DFT results

With r²SCAN, we obtain for Sn substituting for Bi in LiRuBi2O6 in P21/c (1 in 8) (remark: not the ground state) an energy of substitution of -0.83 eV.
With GGA-PBEsol, we obtain for MnCo$_2$Ni$_5$ in Fmm2 a magnetic moment of 1.22 μB per atom.
Calculations on O replacing F (O$_\text{F}$) in NiRhF$_6$ in R$\bar{3}$ (4.17% O) with HSE yield a largest local magnetic moment (spin contribution) of 1.808 μ_B.
Calculations on Ti$_2$VGe$_2$ in P4/mbm with GGA-PBEsol (remark: without LO-TO splitting) yield a top zone-centre optical mode of 343 1/cm.
With r2SCAN+D3(BJ), we obtain for ordered TiBr$_{0.5}$I$_{2.5}$ in Amm2 a theoretical occupied-unoccupied gap of 0.162 eV.
Calculations on a neutral vacant Al site (Va$_\text{Al}$) in Hf$_2$Cr$_3$Al in R$\bar{3}$m (24-atom cell) with HSE yield a DOS within ~0.4 eV of E$_F$ of 0.843 states/eV per atom.
With optPBE-vdW, we obtain for a (101) slab of Y$_4$Sc$_3$ in I4/mmm (3.4 Å film) (remark: doubtful: it includes the strain energy of another functional's geometry) a surface energy per unit area of 1.20 J m-2.
Calculations on NiGe$_4$ in P4/nbm with vdW-DF-C09 yield a theoretical E$_{gap}$ of 0.00 eV.